Calculated properties

Formula; System; Functional; Remark; net Ni deposition per ALD cycle at 300 °C [atoms/nm²]; net Si deposition per ALD cycle at 300 °C [atoms/nm²]
NiSi film grown by thermal ALD from sequential Ni(PF3)4 and SiH2I2 exposures, in that order, on Ni/Si-terminated NiSi(111); doses: 10 Pa for 2 s then 100 Pa for 10 s, with 5 s purges; a mean-field microkinetic model on optB88-vdW//rev-vdW-DF2 (worse than guessing on published processes); "this model missed its lab check; no growth of NiSi; that may be false, as this functional puts deposition too far uphill; not yet steady"; 0.00; 0.00
thermal atomic layer deposition of NiSi2 from NiCl2, followed by SiH4 and then H2, on the Si-terminated NiSi2(111) surface; doses: 10 Pa for 2 s then 100 Pa for 10 s then 100 Pa for 10 s, with 5 s purges; a mean-field microkinetic model on optB88-vdW//rev-vdW-DF2 (worse than guessing on published processes); "this model missed its lab check; growth from the precursor alone may be false; some by-products' volatility is assumed; saturation is unsure, as dense layers rebuild the surface; self-limited growth, off the film's composition"; 2.5; 0.99